Calculated properties

Crystal	Case	Functional	Remark	Result
the reaction Ni(CH2CHCH2)(Cp)* + O* → Ni(CH2CHCH)(Cp)* + OH* on Ni(111)	-	harmonic transition-state theory on optB88-vdW//rev-vdW-DF2	the same calculation in rev-vdW-DF2 missed its lab check on barriers	log10 of the forward rate constant in s⁻¹ (200 °C, per site at unit coverages) 2.3; log10 of the forward rate constant in s⁻¹ (300 °C, per site at unit coverages) 4.1; log10 of the forward rate constant in s⁻¹ (400 °C, per site at unit coverages) 5.4; log10 of the backward rate constant in s⁻¹ (300 °C, per site at unit coverages) -7.4
bare W(110) slab	reaction butanal → C4H7O* + H* (by C-H scission), lateral cell area: 1.13 nm²	r2SCAN+rVV10	-	C-H distance at the transition state (a bond that the reaction breaks) 1.56 Å; lower bound on the transition state's imaginary frequency 949 cm-1; zero-point correction to the transition-state energy (relative to the separated reactants) -0.17 eV
gas-phase reaction WCl5 + Si(OH)(OSiH3)3 → W(OH)Cl4 + SiCl(OSiH3)3	second reactant: a molecular model of a lone silanol; surface modeled: silica	ωB97X-D3(BJ)	-	W-O distance (new bond in the first product) 1.84 Å; W-O Mayer bond order (new bond in the first product) 1.25; Hirshfeld charge on the W in the first product 0.59 e; Si-Cl distance (new bond in the second product) 2.06 Å; Si-Cl Mayer bond order (new bond in the second product) 1.12; Hirshfeld charge on the Si at the reaction site in the second product 0.57 e
an isolated pair of neutral Zn and La atoms	lowest electronic state found, classical scattering by the repulsive part of the potential, by centre-of-mass energy	scalar-relativistic CCSD(T)	not checked against measurements; less sure, as one determinant describes the pair poorly	momentum-transfer cross section (at 100 eV) 4.64 Å²; momentum-transfer cross section (at 300 eV) 2.88 Å²; momentum-transfer cross section (at 1000 eV) 1.63 Å²; momentum-transfer cross section (at 3000 eV) 0.864 Å²
monoclinic (P21/c) HfO2 with Ba on 3.12% of the cation sites and compensating vacancies on 1.56% of the O sites	clamped to the polar phase's (111) plane at 0% biaxial strain, in its own lowest orientation, one quasi-random Hf31BaO63 cell	r2SCAN+rVV10	the monoclinic phase is strongly distorted	mean Born effective charge of Ba 2.89 e; mean Born effective charge of Hf 5.17 e; mean Born effective charge of O -2.59 e
gas-phase reaction MgF → Mg + F	-	CCSD(T)//PBE0-D3(BJ)	not checked against measurements	bond dissociation enthalpy at 298 K 430.2 kJ/mol
the aqueous cleavage of the Hf-O bond of Hf(OH)3-OZr(OH)3 (a cluster model of doped or mixed HfO2) by HCl	3 further explicit waters, etchant at 1 mol/L, its parts already together, a path on which the metal first binds the new group	LC-ωPBE-D3(BJ)/SMD//B3LYP-D4	this method missed its lab check; the metal has fewer neighbors than in many solids, so may react far more easily than its film; the metal may hold too few waters; ωB97M-V's barriers on metals are below measured ones; forms with a further bridge, which can be much lower, were left out	Gibbs energy barrier at 25 °C (largest rise from the reactants or any minimum reached first) 77.9 kJ/mol; log10 of the Eyring rate per bond in s⁻¹ (25 °C, 1 mol/L of preassociated etchant) -0.9
gaseous CFCl2	name: dichlorofluoromethyl radical	CCSD(T)//ωB97X-D3(BJ)	-	adiabatic ionization energy 8.21 eV; adiabatic electron affinity 2.08 eV
OH-covered Cu2O(100) (5.6 bridging OH per nm²), a model for native Cu oxide	MoCl5 adsorbed on a full inhibitor layer of aniline (bound by aniline + OH* → C6H6N* + H2O; 4.2 per nm²), supercell area 1.43 nm², p_gas = 10 Pa	transition-state theory on r2SCAN+rVV10	not checked against measurements; the adsorbed precursor is ionized, so this holds only at about one per cell; with estimated vibrations	log10 of the equilibrium fractional coverage by the intact molecule, ignoring reactions (400 °C) -6.2
low-density amorphous InGaZnO4 (4.75 g/cm³)	In atom (neighbours O at 2.04, 2.07, 2.14, 2.16 and 2.23 Å; nearest metal Ga at 2.98 Å), non-defective cell, melt-quench realization 8	r²SCAN	not checked against measurements; a learned potential made the glass	initial-state In 1s binding-energy shift (relative to its element's mean in the defect-free film) -0.14 eV
CH3C(CH2)(CH3)N adsorbed on the Si-terminated Mo5Si3(110) surface	-	rev-vdW-DF2	this method missed its lab check	formation energy (against CH4(g), NH3(g) and H2(g)) 2.02 eV
α-cristobalite SiO2(101) with 4.9 single silanols per nm²	surface O atom (bonded to H and Si, and to Hf of the adsorbate; level with the adsorbate-free surface's top heavy atom) beside the adsorbed product of the step Hf-O-H* + AlMe3 → Hf-O-AlMe2* + CH4 (earlier: HfCl4 binds at O-H and loses Cl as HCl, then H2O replaces the grafted group's Cl with OH, releasing HCl (three times)), coverage 0.61 per nm²	r2SCAN+rVV10	the product may have lower forms	bond length O-H 0.97 Å; bond length O-Si 1.68 Å; bond length O-Hf (to the adsorbate) 2.25 Å